First-principles data

## F on Si(111) at +1% strain
VASP (PBE) results
energy change upon grafting: -0.847 eV per site

## slab of Ge(111) (surface site fractions ⅔ Br and ⅓ H, lattice strain +0.5%)
VASP (PBE) results
energy change upon grafting: -0.453 eV per site

## F/H co-terminated diamond (111) (66.7% F, 33.3% H, ε = −2%)
DFT-PBEsol results
energy change upon grafting: 0.708 eV per site